First-principles data

| Crystal | Case | Theory | Remark | Result |
|---|---|---|---|---|
| the reaction RhCl(PF3)2* → RhCl(PF3)* + PF3* on Rh(111) precovered with 11.4 Al per nm² | 1.57 nm² cell | r²SCAN+rVV10//rev-vdW-DF2 | the same calculation in rev-vdW-DF2 missed its lab check on clean surfaces' barriers; the surface itself rearranges; counts from the reactant's rearranged layer; the top may be too high, as its layer is in a higher form than the reactant's; the search may have missed a lower arrangement of the layer; the slab's lower magnetic state isn't used | saddle-point energy with respect to the gaseous reactant -3.66 eV |
| the reaction Ru(Me-amd)2(CO)2* → Ru(CH3NC(CH3)NCH2)(Me-amd)(CO)2* + H* on Ru(10-15) precovered with 5.9 Si per nm² | 1.69 nm² cell, Me-amd: N,N'-dimethylacetamidinate | optB88-vdW//rev-vdW-DF2 | the same calculation in rev-vdW-DF2 missed its lab check on clean surfaces' barriers | saddle-point energy with respect to the gaseous reactant -1.75 eV |
| the reaction HCOOH* → COOH* + H* on Mo(321) precovered with 1.2 PhEt per nm² | 1.67 nm² cell, PhEt: ethylbenzene | rev-vdW-DF2 | this method missed its lab check on clean surfaces' barriers; any barrier to entering the layer is left out | saddle-point energy with respect to the gaseous reactant -1.46 eV |
| reaction Ir(EtCp)(CO)2* → Ir(cyclo[C(CHCH3)CHCHCHCH])(CO)2* + H* on Ir(111) precovered with 5.6 NH per nm² | A = 1.61 nm² | optB88-vdW//rev-vdW-DF2 | the same calculation in rev-vdW-DF2 missed its lab check on clean surfaces' barriers; the layer has a lower arrangement that the search missed; the layer rearranges into a higher form than its reference, and a lower one may exist; the search may have missed a lower arrangement of the layer | saddle-point energy with respect to the gaseous reactant -1.89 eV; transition-state energy relative to that on the clean surface, both referenced to the gas phase 1.10 eV |